Calculated properties

Compound & System & Method & Remark & Result \\
\hline
α-cristobalite SiO2(101) with 4.9 single silanols per nm² & N atom (in C12H33N4Ti; bonded to H, 2 C and Ti) of reacted Ti(NEtMe)4 (turned into C12H33N4Ti (with H from the slab, on O)), coverage 0.61 per nm² & r2SCAN+rVV10 & other products may be lower & d(N–H) 1.02 Å; smallest bonded N–C distance 1.47 Å; maximum N–C bond length 1.49 Å; d(N–Ti) 2.28 Å; height relative to the topmost heavy atom of the surface before adsorption 1.6 Å \\
β-Si3N4(0001) with 6.0 NH2 and 6.0 NH per nm² & N atom (in C2H10HfN3; bonded to 2 H and Hf; one of 2 alike) of the adsorbed product of the step N-Hf(NH2)(NMe2)2* + NH3 → N-Hf(NH2)2(NMe2)* + HNMe2 (earlier: Hf(NMe2)4 binds at N-H and loses NMe2 as HNMe2, then NH3 replaces the grafted group's NMe2 with NH2, releasing HNMe2), coverage 0.67 per nm² & r2SCAN+rVV10 & the product may have lower forms & d(N–H) 1.01 Å; d(N–Hf) 2.05 Å; height relative to the topmost heavy atom of the surface before adsorption 2.8 Å \\
bare W(110) & N atom (bonded to 2 H and N, and to W of the surface; one of 2 alike) of intact adsorbed N2H4, coverage 0.88 per nm² & r2SCAN+rVV10 & - & d(N–H) 1.02 Å; length of the N–N bond 1.46 Å; N–W bond length to the surface 2.28 Å; height relative to the topmost heavy atom of the surface before adsorption 2.2 Å \\
NH$_2$/H-terminated Si(100)-(2×1) (one of each per dimer, all NH$_2$ on the same side of the dimer row) & surface N atom (bonded to 2 H and Si, and to Hf of the adsorbate; 0.1 Å above the adsorbate-free surface's top heavy atom) beside the adsorbed product of the step N-H* + HfCl4 → N-HfCl3* + HCl, adsorbed at a surface density of 0.85 × 10¹⁴ per cm² & r2SCAN+rVV10 & the product may have lower forms & d(N–H) 1.02 Å; d(N–Si) 1.83 Å; interatomic distance of the N-Hf bond (substrate to adsorbate) 2.35 Å \\